First-principles data

Q: What does mBEEF give for the thallium aluminum fluoride Tl<sub>2</sub>AlF<sub>6</sub> in C2/m?
A: The DOS near E<sub>F</sub> (about ±0.2 eV) is 0.349 states/eV per atom.

Q: What does LDA give for the calcium iridium zinc carbide Ca<sub>2</sub>IrZnC in P4/mmm (under 5 GPa)?
A: The DOS near E<sub>F</sub> (about ±0.2 eV) is 0.444 states/eV per atom.

Q: What does GGA-PBEsol give for HfCuGeSi in P4/nmm?
A: The DOS near E<sub>F</sub> (about ±0.2 eV) is 0.403 states/eV per atom.

Task: estimate the r²SCAN result for the Co-Ga-In compound Co<sub>3</sub>Ga<sub>2</sub>In<sub>2</sub> in R-3m.
Answer: DOS near E<sub>F</sub> (about ±0.2 eV) 0.839 states/eV per atom

Task: estimate the WC result for the Sc-Pt-Hg compound ScPt<sub>2</sub>Hg in P4/mmm.
Answer: DOS near E<sub>F</sub> (about ±0.2 eV) 0.497 states/eV per atom and mean Fermi velocity ⟨v<sub>F</sub>⟩ 4.944 10⁵ m/s

Task: estimate the HSE06 result for B2 PdAl.
Answer: DOS near E<sub>F</sub> (about ±0.2 eV) 0.256 states/eV per atom, mean Fermi velocity ⟨v<sub>F</sub>⟩ 11.98 10⁵ m/s, shear modulus (VRH average) 58.90 GPa, aggregate Young's modulus Y (VRH) 158.0 GPa, C<sub>11</sub> 211.6 GPa and C<sub>12</sub> 143.6 GPa

Task: estimate the PBEsol+SOC result for calcium rhenium antimonide (CaReSb2) in P4/nmm, no. 129.
Answer: DOS near E<sub>F</sub> (about ±0.2 eV) 0.654 states/eV per atom

Q: What does GGA-PBEsol give for the Nb-Co compound NbCo<sub>3</sub> in I4/mmm (under 1.5 GPa)?
A: The DOS near E<sub>F</sub> (about ±0.2 eV) is 1.125 states/eV per atom, the mean Fermi velocity ⟨v<sub>F</sub>⟩ is 2.413 10⁵ m/s, the spin polarisation of the electronic states near the Fermi level is -24.56 %, the largest single-site spin moment (m<sub>max</sub>) is 0.849 Bohr magnetons, the spin-orbit-induced magnetic anisotropy energy (positive for an easy axis) is 0.037 meV/atom and the magnetocrystalline anisotropy energy density (positive for an easy axis) is 0.506 MJ/m³.

Task: estimate the GGA-PBEsol result for the Ni-Au-Ag-In compound NiAuAg<sub>3</sub>In in P-6m2.
Answer: DOS near E<sub>F</sub> (about ±0.2 eV) 0.417 states/eV per atom

Task: estimate the r²SCAN result for the Ni-Mo-Ir compound NiMo<sub>5</sub>Ir<sub>2</sub> in P-4m2 (with the lattice vectors of TiMo<sub>5</sub>Ir<sub>2</sub>).
Answer: DOS near E<sub>F</sub> (about ±0.2 eV) 1.006 states/eV per atom

Task: estimate the optB86b-vdW result for the strontium silver aluminum selenide SrAg<sub>2</sub>AlSe<sub>4</sub> in I222.
Answer: DOS near E<sub>F</sub> (about ±0.2 eV) 0.308 states/eV per atom

Task: estimate the SCAN result for the tin telluride SnTe<sub>2</sub> in P6<sub>3</sub>mc (-3% equibiaxial strain in (0001)).
Answer: DOS near E<sub>F</sub> (about ±0.2 eV) 0.390 states/eV per atom